Relaxed structures from a DFT study of interstitial Pt in Ge4Se3S (P-1)

They can include metastable forms and reference structures, such as a clean host or a free molecule. Learned potentials proposed many of the starting structures, and made any amorphous part.

A periodic cell (Ge32PtS8Se24), relaxed in HSE06:
65
Lattice="-11.7588 0.0165 -0.0215 3.5389 -2.9523 -10.8487 -3.7098 -11.5476 0.0072" pbc="T T T"
Ge -11.74 -13.435 -9.513
Ge -5.86 -13.417 -9.52
Ge -6.906 -7.729 -9.498
Ge -1.06 -7.66 -9.511
Ge -9.351 -10.622 -9.423
Ge -3.472 -10.524 -9.395
Ge -4.458 -4.807 -9.405
Ge 1.37 -4.789 -9.434
Se -8.347 -13.801 -9.264
Se -6.029 -10.891 -9.323
Se -3.581 -7.95 -9.334
Se -6.986 -5.191 -9.256
Se -2.462 -13.801 -9.152
Se -9.42 -8.071 -9.249
Se -1.138 -5.131 -9.206
Se -0.152 -10.956 -9.129
S -8.864 -10.959 -7.108
S -9.888 -5.197 -7.118
S -4.093 -5.108 -7.074
S -3.585 -10.418 -7.046
Se -6.445 -8.064 -7.006
Se -0.628 -8.057 -7.014
Se -7.556 -2.293 -7.048
Se -1.692 -2.2 -7.013
Ge -8.76 -13.334 -6.795
Ge -6.293 -10.617 -6.794
Ge -3.91 -7.683 -6.801
Ge -9.885 -7.593 -6.785
Ge -7.498 -4.82 -6.796
Ge -1.755 -4.735 -6.733
Ge -11.954 -10.585 -6.637
Ge 0.892 -2.205 -6.631
Pt -2.25 -11.573 -5.596
Ge -3.088 -1.21 -4.255
Ge -10.212 -9.708 -4.19
Ge -7.857 -6.968 -4.224
Ge -2.055 -6.899 -4.159
Ge -5.39 -4.007 -4.202
Ge 0.365 -3.927 -4.095
Ge -4.479 -9.668 -4.01
Ge -8.921 -1.167 -3.988
Se -10.215 -12.266 -3.871
Se -11.289 -6.451 -3.874
Se -4.321 -12.23 -3.767
S -7.831 -9.354 -3.798
S -2.064 -9.322 -3.76
Se -5.355 -6.532 -3.825
S -3.019 -3.606 -3.822
S -8.986 -3.485 -3.818
Se -10.796 -9.328 -1.7
Se -8.356 -6.438 -1.724
Se -5.949 -3.597 -1.709
Se -3.563 -0.696 -1.718
Se -2.481 -6.449 -1.629
Se -11.867 -3.562 -1.618
Se -9.448 -0.632 -1.635
Se -4.945 -9.341 -1.543
Ge -7.47 -9.719 -1.424
Ge -13.296 -9.618 -1.427
Ge -10.856 -6.803 -1.379
Ge -8.454 -3.932 -1.415
Ge -2.634 -3.922 -1.425
Ge -4.983 -6.792 -1.302
Ge -6.025 -1.092 -1.333
Ge -0.19 -1.069 -1.265

A periodic cell (Ge32PtS8Se24, charge +4), relaxed in HSE06:
65
Lattice="-11.7588 0.0165 -0.0215 3.5389 -2.9523 -10.8487 -3.7098 -11.5476 0.0072" pbc="T T T"
Ge -11.789 -13.395 -9.623
Ge -1.157 -7.733 -9.627
Ge -5.85 -13.32 -9.465
Ge -9.394 -10.536 -9.529
Ge -3.618 -10.486 -9.481
Ge -6.975 -7.613 -9.542
Ge 1.475 -4.853 -9.473
Se -0.168 -10.884 -9.373
Ge -4.501 -4.787 -9.411
Se -2.473 -13.854 -9.255
Se -8.324 -13.799 -9.34
Se -9.483 -8.024 -9.28
Se -3.664 -7.982 -9.233
Se -1.074 -5.205 -9.194
Se -7.024 -5.054 -9.193
Se -6.111 -10.818 -9.064
S -9.084 -11.015 -7.081
S -3.003 -10.934 -7.093
Ge -0.781 -10.412 -7.068
Se -0.707 -8.006 -7.078
S -9.932 -5.221 -7.105
Se -7.514 -2.133 -7.092
Se -6.622 -7.878 -7.011
S -4.088 -5.078 -7.049
Se -1.698 -2.169 -6.995
Ge -4.969 -1.896 -6.887
Ge -9.886 -7.626 -6.793
Ge 0.839 -1.842 -6.779
Ge -4.07 -7.505 -6.696
Ge -7.591 -4.863 -6.686
Ge -1.747 -4.679 -6.64
Ge -6.643 -10.393 -6.533
Pt -11.03 -11.57 -5.624
Ge -4.38 -9.755 -4.192
Ge -7.99 -6.895 -4.192
Ge -2.996 -1.221 -4.19
Ge -2.117 -6.848 -4.139
Ge -5.387 -3.995 -4.147
Ge 0.39 -3.871 -4.136
Se -4.173 -12.301 -3.882
Ge -10.112 -10.084 -3.882
S -7.955 -9.373 -3.866
S -2.06 -9.256 -3.858
Se -5.456 -6.555 -3.899
Se -11.331 -6.412 -3.922
S -2.989 -3.625 -3.854
S -8.885 -3.438 -3.861
Ge -8.562 -1.197 -3.858
Se -6.091 -0.981 -3.566
Se -10.877 -9.299 -1.755
Se -4.921 -9.387 -1.718
Se -2.542 -6.466 -1.65
Se -8.423 -6.41 -1.71
Se -11.813 -3.577 -1.671
Se -9.402 -0.581 -1.71
Ge -13.411 -9.572 -1.558
Se -5.858 -3.722 -1.584
Se -3.35 -0.768 -1.603
Ge -10.923 -6.719 -1.471
Ge -2.598 -3.934 -1.463
Ge -7.372 -9.812 -1.38
Ge -5.057 -6.839 -1.4
Ge -8.406 -3.899 -1.386
Ge -0.196 -1.067 -1.409
Ge -5.65 -1.354 -0.62

A periodic cell (Ge32PtS8Se24, charge +3, net moment 1 μB), relaxed in DD-RSH-CAM:
65
Lattice="-11.7588 0.0165 -0.0215 3.5389 -2.9523 -10.8487 -3.7098 -11.5476 0.0072" pbc="T T T"
Ge -11.77 -13.455 -9.648
Ge -6.969 -7.66 -9.568
Ge -1.156 -7.726 -9.644
Ge -5.846 -13.349 -9.495
Ge -9.382 -10.558 -9.533
Ge -3.609 -10.503 -9.52
Ge 1.467 -4.866 -9.465
Se -0.162 -10.921 -9.402
Ge -4.491 -4.809 -9.425
Se -8.319 -13.817 -9.315
Se -9.481 -8.045 -9.266
Se -2.464 -13.872 -9.24
Se -3.661 -7.996 -9.229
Se -1.09 -5.196 -9.205
Se -7.014 -5.109 -9.235
Se -6.1 -10.847 -9.102
S -9.066 -11.023 -7.103
S -3.024 -10.937 -7.126
Ge -0.794 -10.433 -7.1
Se -0.708 -8.014 -7.091
S -9.927 -5.233 -7.096
S -4.09 -5.091 -7.052
Se -7.516 -2.239 -7.141
Se -6.613 -7.919 -7.024
Se -1.697 -2.179 -7.005
Ge -5.001 -1.898 -6.854
Ge -9.885 -7.635 -6.764
Ge 0.839 -1.837 -6.757
Ge -4.069 -7.518 -6.675
Ge -7.561 -4.852 -6.724
Ge -6.63 -10.435 -6.562
Ge -1.742 -4.691 -6.643
Pt -11.073 -11.546 -5.631
Ge -4.366 -9.74 -4.174
Ge -7.946 -6.923 -4.2
Ge -3.047 -1.19 -4.174
Ge -2.089 -6.87 -4.137
Ge -5.416 -3.936 -4.145
Ge 0.421 -3.898 -4.135
Ge -10.183 -9.844 -3.972
Se -4.196 -12.286 -3.871
Se -5.427 -6.516 -3.902
Se -11.31 -6.443 -3.884
Ge -8.636 -1.165 -3.878
S -7.893 -9.362 -3.84
S -2.034 -9.264 -3.81
S -3.017 -3.594 -3.848
S -8.884 -3.451 -3.838
Se -9.867 -12.407 -3.558
Se -4.916 -9.366 -1.704
Se -10.828 -9.302 -1.651
Se -8.395 -6.42 -1.7
Se -2.527 -6.445 -1.65
Se -11.825 -3.567 -1.673
Se -9.411 -0.596 -1.66
Se -5.877 -3.695 -1.587
Se -3.373 -0.736 -1.597
Ge -13.362 -9.584 -1.489
Ge -2.608 -3.912 -1.461
Ge -7.391 -9.761 -1.412
Ge -5.043 -6.821 -1.397
Ge -10.898 -6.745 -1.398
Ge -8.425 -3.902 -1.386
Ge -0.198 -1.055 -1.388
Ge -5.689 -1.312 -0.659

A periodic cell (Ge32PtS8Se24, charge +2), relaxed in DD-RSH-CAM:
65
Lattice="-11.7588 0.0165 -0.0215 3.5389 -2.9523 -10.8487 -3.7098 -11.5476 0.0072" pbc="T T T"
Ge -3.594 -10.516 -9.603
Ge -6.911 -7.704 -9.566
Ge -1.115 -7.661 -9.606
Ge -11.726 -13.513 -9.527
Ge -5.82 -13.454 -9.524
Ge 1.396 -4.853 -9.459
Ge -4.434 -4.82 -9.452
Ge -9.308 -10.593 -9.448
Se -6.074 -10.927 -9.278
Se -9.432 -8.063 -9.281
Se -3.629 -7.969 -9.298
Se -6.968 -5.176 -9.285
Se -2.445 -13.861 -9.154
Se -8.3 -13.821 -9.243
Se -0.137 -10.968 -9.226
Se -1.123 -5.159 -9.201
S -8.914 -10.949 -7.097
S -3.301 -10.464 -7.137
S -9.855 -5.24 -7.123
S -4.101 -5.12 -7.082
Se -7.514 -2.311 -7.072
Ge -0.962 -10.41 -7.024
Se -6.535 -8.013 -7.041
Se -0.617 -8.02 -7.026
Se -1.639 -2.263 -6.985
Ge -8.755 -13.364 -6.78
Ge -6.515 -10.547 -6.765
Ge -9.788 -7.643 -6.786
Ge -7.455 -4.84 -6.797
Ge -4.008 -7.574 -6.731
Ge -1.746 -4.795 -6.695
Ge 0.905 -2.353 -6.628
Pt -2.239 -11.757 -5.452
Ge -2.974 -1.287 -4.416
Ge -10.274 -9.69 -4.16
Ge -7.889 -6.959 -4.21
Ge -5.37 -4.011 -4.199
Ge -2.062 -6.853 -4.111
Ge -11.311 -3.915 -4.099
Ge -4.428 -9.625 -4.046
Se -10.149 -12.284 -3.85
Se -5.363 -6.551 -3.863
Se -11.269 -6.436 -3.881
S -2.968 -3.657 -3.86
Ge -8.825 -1.201 -3.868
Se -4.173 -12.208 -3.816
S -7.897 -9.355 -3.845
S -8.901 -3.503 -3.766
S -2.044 -9.256 -3.729
Se -3.439 -0.719 -1.825
Se -10.786 -9.315 -1.679
Se -8.336 -6.464 -1.688
Se -5.869 -3.626 -1.677
Se -4.936 -9.356 -1.583
Se -2.489 -6.432 -1.601
Se -11.819 -3.569 -1.634
Se -9.377 -0.632 -1.558
Ge -7.445 -9.765 -1.477
Ge -13.291 -9.59 -1.407
Ge -10.849 -6.785 -1.367
Ge -2.612 -3.888 -1.445
Ge -5 -6.807 -1.343
Ge -8.388 -3.95 -1.35
Ge -5.892 -1.111 -1.332
Ge -0.106 -1.087 -1.254

A periodic cell (Ge32PtS8Se24, charge +1, net moment 1 μB), relaxed in DD-RSH-CAM:
65
Lattice="-11.7588 0.0165 -0.0215 3.5389 -2.9523 -10.8487 -3.7098 -11.5476 0.0072" pbc="T T T"
Ge -11.763 -13.435 -9.539
Ge -5.851 -13.422 -9.518
Ge -6.891 -7.732 -9.518
Ge -1.06 -7.687 -9.531
Ge -9.37 -10.608 -9.437
Ge -3.499 -10.54 -9.374
Ge -4.438 -4.807 -9.404
Ge 1.378 -4.816 -9.436
Se -8.333 -13.8 -9.26
Se -6.064 -10.899 -9.307
Se -9.418 -8.053 -9.269
Se -3.584 -7.965 -9.32
Se -6.968 -5.194 -9.271
Se -1.128 -5.157 -9.193
Se -2.481 -13.816 -9.14
Se -0.187 -10.942 -9.129
S -8.942 -10.94 -7.104
S -9.869 -5.206 -7.111
S -4.09 -5.114 -7.065
Se -7.558 -2.303 -7.074
S -3.602 -10.433 -7.013
Se -6.456 -8.053 -7.009
Se -0.61 -8.072 -7.001
Se -1.678 -2.222 -6.989
Ge -8.783 -13.319 -6.792
Ge -6.322 -10.6 -6.77
Ge -3.916 -7.679 -6.777
Ge -9.846 -7.602 -6.788
Ge -7.475 -4.827 -6.799
Ge -12.016 -10.55 -6.672
Ge -1.752 -4.762 -6.705
Ge 0.878 -2.208 -6.629
Pt -2.249 -11.595 -5.545
Ge -3.051 -1.234 -4.314
Ge -10.244 -9.72 -4.204
Ge -7.875 -6.959 -4.242
Ge -2.063 -6.879 -4.164
Ge -5.375 -4.01 -4.22
Ge 0.406 -3.905 -4.112
Ge -4.493 -9.644 -4.003
Se -10.193 -12.276 -3.86
Se -11.282 -6.42 -3.892
Ge -8.897 -1.166 -3.941
Se -4.279 -12.208 -3.765
S -7.878 -9.354 -3.828
S -2.083 -9.304 -3.754
Se -5.358 -6.544 -3.838
S -2.994 -3.627 -3.832
S -8.952 -3.478 -3.807
Se -3.527 -0.694 -1.752
Se -10.815 -9.31 -1.727
Se -8.35 -6.442 -1.727
Se -5.922 -3.6 -1.709
Se -2.491 -6.448 -1.627
Se -11.852 -3.564 -1.644
Se -9.425 -0.625 -1.598
Se -4.973 -9.336 -1.533
Ge -7.5 -9.724 -1.44
Ge -13.312 -9.6 -1.416
Ge -10.856 -6.777 -1.382
Ge -8.432 -3.933 -1.393
Ge -2.63 -3.915 -1.429
Ge -5.004 -6.781 -1.311
Ge -5.982 -1.096 -1.318
Ge -0.165 -1.081 -1.24

A periodic cell (Ge32PtS8Se24), relaxed in DD-RSH-CAM with forces of up to 0.10 eV/Å left:
65
Lattice="-11.7588 0.0165 -0.0215 3.5389 -2.9523 -10.8487 -3.7098 -11.5476 0.0072" pbc="T T T"
Ge -11.74 -13.436 -9.524
Ge -5.863 -13.417 -9.532
Ge -6.906 -7.731 -9.507
Ge -1.061 -7.661 -9.524
Ge -9.347 -10.622 -9.426
Ge -3.474 -10.522 -9.407
Ge -4.456 -4.81 -9.407
Ge 1.372 -4.795 -9.441
Se -8.352 -13.801 -9.263
Se -6.035 -10.889 -9.328
Se -3.586 -7.945 -9.339
Se -6.987 -5.19 -9.257
Se -2.466 -13.803 -9.161
Se -9.424 -8.069 -9.249
Se -1.141 -5.129 -9.206
Se -0.152 -10.952 -9.135
S -8.863 -10.955 -7.102
S -3.587 -10.416 -7.055
S -9.889 -5.193 -7.114
S -4.097 -5.113 -7.069
Se -6.447 -8.062 -7.005
Se -0.63 -8.056 -7.014
Se -7.559 -2.288 -7.047
Se -1.697 -2.197 -7.012
Ge -8.759 -13.331 -6.785
Ge -6.287 -10.619 -6.787
Ge -3.906 -7.688 -6.793
Ge -9.883 -7.589 -6.774
Ge -7.498 -4.819 -6.786
Ge -1.758 -4.737 -6.722
Ge -11.951 -10.58 -6.639
Ge 0.887 -2.208 -6.634
Pt -2.247 -11.575 -5.606
Ge -3.087 -1.21 -4.264
Ge -10.209 -9.71 -4.199
Ge -7.855 -6.971 -4.236
Ge -2.057 -6.898 -4.166
Ge -5.388 -4.008 -4.212
Ge 0.366 -3.928 -4.1
Ge -4.478 -9.671 -4.013
Ge -8.918 -1.171 -3.99
Se -10.207 -12.27 -3.87
Se -11.285 -6.454 -3.876
Se -4.321 -12.236 -3.758
S -7.829 -9.356 -3.802
S -2.065 -9.315 -3.754
Se -5.35 -6.536 -3.824
S -3.017 -3.608 -3.826
S -8.985 -3.491 -3.818
Se -10.796 -9.33 -1.7
Se -8.352 -6.441 -1.725
Se -5.948 -3.598 -1.709
Se -3.559 -0.695 -1.714
Se -2.477 -6.446 -1.624
Se -11.867 -3.564 -1.614
Se -9.445 -0.629 -1.63
Se -4.945 -9.342 -1.539
Ge -7.475 -9.717 -1.419
Ge -13.299 -9.611 -1.418
Ge -10.854 -6.803 -1.371
Ge -8.457 -3.933 -1.408
Ge -2.638 -3.917 -1.421
Ge -4.982 -6.79 -1.291
Ge -6.023 -1.091 -1.321
Ge -0.191 -1.068 -1.25

A periodic cell (Ge32PtS8Se24, charge +4), relaxed in DD-RSH-CAM:
65
Lattice="-11.7588 0.0165 -0.0215 3.5389 -2.9523 -10.8487 -3.7098 -11.5476 0.0072" pbc="T T T"
Ge -11.791 -13.402 -9.634
Ge -1.155 -7.733 -9.639
Ge -6.972 -7.616 -9.553
Ge -5.849 -13.321 -9.475
Ge -9.387 -10.539 -9.54
Ge -3.617 -10.489 -9.491
Ge 1.478 -4.858 -9.475
Se -0.167 -10.886 -9.38
Ge -4.496 -4.788 -9.417
Se -2.478 -13.858 -9.257
Se -8.327 -13.797 -9.342
Se -9.482 -8.024 -9.281
Se -3.665 -7.982 -9.232
Se -1.073 -5.204 -9.187
Se -7.022 -5.056 -9.199
Se -6.111 -10.815 -9.067
S -9.074 -11.013 -7.086
S -3.008 -10.933 -7.095
Ge -0.784 -10.413 -7.07
Se -0.709 -8.003 -7.08
S -9.93 -5.221 -7.099
Se -7.518 -2.141 -7.098
Se -6.624 -7.873 -7.011
S -4.09 -5.074 -7.046
Se -1.703 -2.167 -6.994
Ge -4.969 -1.893 -6.881
Ge -9.886 -7.626 -6.784
Ge 0.838 -1.842 -6.772
Ge -4.071 -7.501 -6.684
Ge -7.587 -4.864 -6.679
Ge -1.748 -4.68 -6.622
Ge -6.643 -10.392 -6.52
Pt -11.033 -11.575 -5.627
Ge -4.375 -9.754 -4.203
Ge -7.991 -6.9 -4.205
Ge -5.39 -3.991 -4.159
Ge -2.995 -1.221 -4.203
Ge -2.117 -6.852 -4.148
Ge 0.394 -3.869 -4.142
Se -4.162 -12.303 -3.882
Ge -10.112 -10.075 -3.889
S -7.948 -9.372 -3.863
S -2.055 -9.258 -3.86
Se -5.453 -6.557 -3.9
Se -11.33 -6.413 -3.921
S -2.989 -3.626 -3.859
S -8.885 -3.446 -3.859
Ge -8.577 -1.198 -3.859
Se -6.099 -0.977 -3.551
Se -4.919 -9.386 -1.72
Se -10.878 -9.295 -1.749
Se -2.54 -6.464 -1.65
Se -8.422 -6.412 -1.714
Se -11.812 -3.579 -1.667
Se -9.402 -0.582 -1.695
Se -5.858 -3.723 -1.587
Se -3.35 -0.767 -1.605
Ge -13.414 -9.568 -1.549
Ge -10.925 -6.718 -1.461
Ge -2.601 -3.929 -1.459
Ge -7.374 -9.809 -1.371
Ge -5.058 -6.836 -1.392
Ge -8.409 -3.9 -1.377
Ge -0.197 -1.065 -1.397
Ge -5.655 -1.349 -0.613
